* BaPbTe2 (space group R3m): PET-MAD-S 1.6 (machine-learned potential) G_Hill 17.91 GPa, modulus of elasticity (Hill average) 45.61 GPa, stiffness matrix element C11 50.54 GPa, stiffness matrix element C12 21.15 GPa, stiffness matrix element C13 24.48 GPa, stiffness matrix element C33 63.13 GPa
* SnSi2Ge2 (space group Cm), at 1 GPa: PET-OMAD-S (machine-learned potential) lowest optical-branch frequency at the BZ center (negative for an imaginary mode) 48.28 cm-1
* Sc3GeS2 (space group P-3m1): DFT (r2SCAN) calculated band gap 0.00 eV
* double perovskite strontium aluminum niobate, +1.5% uniaxial strain along [111]: hybrid DFT (HSE06) calculated smallest valence-to-conduction band gap at the same k-point 4.454 eV
* AgYAl (space group P6_3/mmc): DFT (PBEsol) stiffness matrix element C33 88.25 GPa, stiffness matrix element C44 46.70 GPa, Poisson's ratio (Voigt–Reuss–Hill average) 0.259, longitudinal acoustic velocity (polycrystalline average) 4.881 km/s, aggregate shear-wave velocity V_S 2.784 km/s, Debye temperature derived from elastic moduli 334.3 K
* Ti4S5Te3 (space group P3m1): r2SCAN+D3(BJ) calculated band gap 0.00 eV
* L21 MnFe2Ga: RPA@PBEsol (remark: not the ground state; doubtful: it includes the strain energy of another functional's geometry) formation energy -0.11 eV atom⁻¹
* K2RhO2F (space group P-3m1): LDA+SOC calculated band gap 1.24 eV
* Ta5Rh (space group P4/mmm), -1% biaxial strain in the (001) plane: DFT (PBEsol) calculated band gap 0.00 eV
* RuPt (space group P4/nmm): SevenNet-0 (machine-learned potential) volume per atom 14.6 A^3/atom
* CsKS2 (space group Imm2): DFT (PBEsol) (remark: without LO-TO splitting) ω_max(Γ) 481 cm-1
* RbO (space group Cmce): DFT (r2SCAN) maximum zone-centre phonon frequency ω_max of the modelled cell 830.6 cm-1